First-principles data

Compound, Space group, System, Theory, Surface energy [J/m²]
Mg3Se2Te, No. 9, (33-1) surface, r2SCAN+rVV10, 0.57